Q: What does PBEsol give for a neutral Ti antisite on the Zr site in ZrTiSi4 in F222 (calculated in a cell of 36 atoms)?
A: The near-Fermi-level density of states (DOS, window half-width ≈ 0.4 eV) is 0.357 states/eV per atom.

Q: What does PBEsol give for MgAlB4 in Immm?
A: The near-Fermi-level density of states (DOS, window half-width ≈ 0.4 eV) is 0.141 states/eV per atom.

Task: estimate the PBE result for Ge incorporated on the Bi sublattice in Ca3TiCBi2 in P-6m2 (1 out of 8).
Answer: near-Fermi-level density of states (DOS, window half-width ≈ 0.4 eV) 0.702 states/eV per atom

Task: estimate the revPBE result for CuAu7 in Fm-3m.
Answer: near-Fermi-level density of states (DOS, window half-width ≈ 0.4 eV) 0.300 states/eV per atom

Task: estimate the PBE result for Ti substituting for Sc (site 3 of 3) in Sc6InAlC2 in P4/mmm (1 in 18) (remark: doubtful: the average over energy may be far from the value at the Fermi level itself, and can even change the other way).
Answer: near-Fermi-level density of states (DOS, window half-width ≈ 0.4 eV) 0.327 states/eV per atom

Task: estimate the LDA result for the neutral Y vacancy (3-fold site) in Y2Sc2Si3 in P-6m2 (calculated in a cell of 28 atoms).
Answer: near-Fermi-level density of states (DOS, window half-width ≈ 0.4 eV) 0.616 states/eV per atom

Task: estimate the optB88-vdW result for TiTaNbC3 in P2/m.
Answer: near-Fermi-level density of states (DOS, window half-width ≈ 0.4 eV) 0.327 states/eV per atom

Q: What does r2SCAN+rVV10 give for Ni substituting for Si (next to 3 Cr, 5 Ge and 2 W) in WCrGe2Si2 in Amm2 (1 in 12)?
A: The near-Fermi-level density of states (DOS, window half-width ≈ 0.4 eV) is 0.297 states/eV per atom, the degree of spin polarisation around E_F is -44.82 % and the largest on-site spin moment is 0.884 μ_B.

Task: estimate the PBE result for Ta3Ga2 in P4/mbm.
Answer: near-Fermi-level density of states (DOS, window half-width ≈ 0.4 eV) 0.358 states/eV per atom

Task: estimate the PBEsol result for Sb substituting for Sn (9-fold site) in NaSn5 in P-421m (1 in 20).
Answer: near-Fermi-level density of states (DOS, window half-width ≈ 0.4 eV) 0.260 states/eV per atom

Task: estimate the PBEsol result for the neutral O vacancy (4-fold site) in HfZrNb2O8 in I-42m (calculated in a cell of 24 atoms).
Answer: near-Fermi-level density of states (DOS, window half-width ≈ 0.4 eV) 0.335 states/eV per atom

Q: What does WC give for neutral H at an interstitial site in VNbCN in P3m1 (biaxial ε_∥ = -1.5% on (0001), 36 atoms/cell)?
A: The near-Fermi-level density of states (DOS, window half-width ≈ 0.4 eV) is 0.443 states/eV per atom.

Task: estimate the LDA result for Sn incorporated on the Al sublattice (site 4 of 5) in Nb2Rh5Cu2Al5 in P4mm (x_Sn = 10%) (remark: doubtful: the average over energy may be far from the value at the Fermi level itself, and can even change the other way).
Answer: near-Fermi-level density of states (DOS, window half-width ≈ 0.4 eV) 0.439 states/eV per atom

Q: What does SCAN give for BaFe2PAs in I4mm?
A: The near-Fermi-level density of states (DOS, window half-width ≈ 0.4 eV) is 0.641 states/eV per atom.

Task: estimate the PBE result for Ti3NbAl2C2 in P3m1.
Answer: near-Fermi-level density of states (DOS, window half-width ≈ 0.4 eV) 0.359 states/eV per atom

Q: What does r2SCAN+D3(BJ) give for the neutral S vacancy (site 1 of 6) in PdTaNbS6 in Cm (calculated in a cell of 27 atoms)?
A: The near-Fermi-level density of states (DOS, window half-width ≈ 0.4 eV) is 0.252 states/eV per atom.

Task: estimate the PBEsol result for Nb incorporated on the Hf sublattice (next to 2 S, 2 Se and 2 Te) in a sheet of Hf2SSe2Te (x_Nb = 25%).
Answer: near-Fermi-level density of states (DOS, window half-width ≈ 0.4 eV) 0.353 states/eV per atom

Q: What does LDA give for N incorporated on the O sublattice (next to 1 Ir and 2 Nb) in Ir2NbVO8 in Pmmm (1 out of 16)?
A: The near-Fermi-level density of states (DOS, window half-width ≈ 0.4 eV) is 0.457 states/eV per atom, the degree of spin polarisation around E_F is 22.81 %, the net spin magnetisation per cell is 1.337 μ_B and the largest on-site spin moment is 0.758 μ_B.

Q: What does LDA give for neutral N at an interstitial site in SrCu2As2 in I4/mmm (calculated in a cell of 25 atoms)?
A: The near-Fermi-level density of states (DOS, window half-width ≈ 0.4 eV) is 0.338 states/eV per atom.

Task: estimate the revPBE result for Ga incorporated on the Si sublattice in WSiC2 in R3m (x_Ga = 14.3%).
Answer: near-Fermi-level density of states (DOS, window half-width ≈ 0.4 eV) 0.370 states/eV per atom

Q: What does PBE give for the neutral Ga vacancy in CaF2-type PtGa2 (calculated in a cell of 24 atoms) (remark: doubtful)?
A: The near-Fermi-level density of states (DOS, window half-width ≈ 0.4 eV) is 0.392 states/eV per atom.

Q: What does r2SCAN give for YRh2Ge2 in I4/mmm?
A: The near-Fermi-level density of states (DOS, window half-width ≈ 0.4 eV) is 0.458 states/eV per atom.

Q: What does LDA give for HfZrNbGeO8 in P222 (remark: doubtful)?
A: The near-Fermi-level density of states (DOS, window half-width ≈ 0.4 eV) is 0.228 states/eV per atom.

Task: estimate the vdW-DF-cx result for the neutral Se vacancy in 1T-TiSe2 (calculated in a cell of 27 atoms).
Answer: near-Fermi-level density of states (DOS, window half-width ≈ 0.4 eV) 0.401 states/eV per atom

Q: What does r2SCAN give for bcc Sr?
A: The near-Fermi-level density of states (DOS, window half-width ≈ 0.4 eV) is 1.359 states/eV per atom, the elastic tensor component C11 is 10.46 GPa, the elastic tensor component C12 is 10.54 GPa and the elastic tensor component C44 is 10.56 GPa.

Q: What does optB88-vdW give for MoReS3Te in P3m1?
A: The near-Fermi-level density of states (DOS, window half-width ≈ 0.4 eV) is 0.317 states/eV per atom.

Q: What does PBEsol give for the neutral Cl vacancy in Ni3PSn2Cl in R3m (calculated in a cell of 28 atoms)?
A: The near-Fermi-level density of states (DOS, window half-width ≈ 0.4 eV) is 0.555 states/eV per atom.

Q: What does optB88-vdW give for Pt2GeSi in P21/m?
A: The near-Fermi-level density of states (DOS, window half-width ≈ 0.4 eV) is 0.290 states/eV per atom.

Q: What does PBE give for a neutral C-on-Si antisite (next to 4 C) in CSi2 in P3m1 (24-atom cell)?
A: The near-Fermi-level density of states (DOS, window half-width ≈ 0.4 eV) is 0.216 states/eV per atom.

Task: estimate the LDA result for S incorporated on the As sublattice (4-fold site) in Zn4ZrSb2As2 in P4/mmm (x_S = 25%).
Answer: near-Fermi-level density of states (DOS, window half-width ≈ 0.4 eV) 0.333 states/eV per atom

Task: estimate the r2SCAN+rVV10 result for Ga incorporated on the Zn sublattice (6-fold site) in AgZn2 in P63/mmc (x_Ga = 12.5%) (remark: doubtful: the k-mesh, or the interpolation on it, may be too coarse).
Answer: near-Fermi-level density of states (DOS, window half-width ≈ 0.4 eV) 0.178 states/eV per atom

Task: estimate the r2SCAN result for In2PAs in R-3m.
Answer: near-Fermi-level density of states (DOS, window half-width ≈ 0.4 eV) 0.454 states/eV per atom